compound, symmetry, case, functional, remark, result
KAgGa2O4, Pc, (101) surface, DFT-r2SCAN, -, E_surf 0.93 J m-2
Mn4Fe10Si4Bi5, #65, -, DFT-r2SCAN, -, modulus of rigidity 34 GPa; Young's modulus E 88 GPa
WNi9Zn2, #139, (001) slab, DFT-r2SCAN, "on the Ni side of (001), next to Ni and W", dissociative adsorption barrier of gas-phase N2 (r2SCAN) 1.50 eV; dissociation barrier of adsorbed N2 (r2SCAN) 2.18 eV; DFT-r2SCAN transition-state energy for bond cleavage in N2 1.500 eV; dissociative chemisorption energy of N2 with fragments on neighbouring sites at the r²SCAN level -0.52 eV
LaCu9Cd2, #194, -, DFT-r2SCAN, -, modulus of rigidity 42 GPa; Young's modulus E 113 GPa
RhCuAl2, #67, (110) slab, DFT-r2SCAN, -, E_vac − EF 4.78 eV
SnIrI5, #4, indium dopant on a tin site, "the study of a defect (r2SCAN+rVV10, along one configuration coordinate)", relaxed again to a volume 8% smaller than its try's, room-temperature linewidth of the acceptor emission band 0.16 eV
PbGe7O16, #3, (011) slab, DFT-r2SCAN, -, E_surf 0.81 J m-2
NbGaGe, Fdd2, -, r2SCAN+rVV10, -, magnetization M 0.00 μ_B/atom
ThB4O8, #15, -, "r2SCAN, at 300 K with vibrations", -, equilibrium volume at room temperature (r2SCAN + phonons) 8.77 Å3/atom
Zn3Ta6N4, #166, -, DFT-r2SCAN, -, atomic volume 12.9 Å3/atom
TaSi4N7, P63mc, -, DFT-HSE06, -, calculated band-gap energy 2.97 eV
Al4SeS3, P63/mmc, -, a fit to the RPA's screening (on r2SCAN's bands), -, inverse screening length 1.19 Å⁻¹
Co21Ge2C6, Fm-3m, -, DFT-PBEsol, -, atomic volume 9.1 Å3/atom
Cu2Cd3Ge4S12, #82, -, DFT-HSE06, -, calculated band-gap energy 2.46 eV
Nb2WB2, P4/mbm, (211) surface, DFT-r2SCAN, -, E_vac − EF 4.15 eV
NaBa2Y3Ag3Te9, Cmcm, -, DFT-PBEsol, -, density ρ 6.21 g/cc; energy relative to competing phases 15 meV atom⁻¹; density of states at the Fermi level 0.22 per eV per atom
Na3TlLa4Se8, #166, -, DFT-r2SCAN, -, heat of formation -1.92 eV/atom
TlSrPb2SnV3O12, #2, -, DFT-r2SCAN, -, atomic volume 16.8 Å3/atom
NaV3N4, #164, -, DFT-r2SCAN, -, magnetization M 0.00 μ_B/atom
LaScS3, #62, magnesium dopant on a scandium site, "the study of a defect (r2SCAN, against HSE06's band edges)", -, "defect formation energy E_f (EF at midgap, most favorable chemical potentials) 0.51 eV"
ordered NiGa0.5Al0.5, #123, -, DFT-r2SCAN, -, magnetization M 0.00 μ_B/atom
AlHfO3F, Pc, -, DFT-HSE06, -, calculated direct band gap 6.70 eV; calculated band-gap energy (incl. SOC) 6.46 eV
MnCo2, #139, -, DFT-r2SCAN, -, modulus of rigidity 109 GPa; Young's modulus E 272 GPa
Ba8Pd8O23, #2, -, r2SCAN+U, -, largest site-resolved magnetic moment 0.19 Bohr magnetons; saturation magnetic polarisation Js 0.00 T
Na4TiO4 (sodium orthotitanate), #63, interstitial hydrogen, "r2SCAN, against HSE06's band edges", -, "donor depth below Ec 1.40 eV; energy separation between the deepest defect level and the nearest band edge 1.40 eV; ΔE_form(H_i, q = +1, EF = E_VBM) for a H2 gas reservoir -1.81 eV"
ZrTa2O7, #15, -, DFT-r2SCAN, -, magnetization M 0.00 μ_B/atom
Na3CoAu2Sn3, #189, -, r2SCAN+rVV10, -, heat of formation -0.20 eV/atom
MnHfN2, #33, (001) slab, DFT-r2SCAN, may be polar, E_surf 1.80 J m-2
LiCuAl2S4, #7, -, DD-RSH-CAM with spin-orbit coupling, -, calculated difference between the lowest direct and fundamental band gaps (E_dir − Eg) in DD-RSH-CAM 0.00 eV
TcSb, #198, -, DFT-HSE06, -, calculated band-gap energy 1.20 eV
Mg2ZnP2, I-42d, -, HSE06 with spin-orbit coupling, -, difference between the direct and fundamental band gaps (HSE06+SOC) 0.00 eV; HSE06 energy gap without minus with spin-orbit interaction 0.00 eV
Ta2In2C, #194, -, DFT-r2SCAN, -, modulus of rigidity 80 GPa; Young's modulus E 203 GPa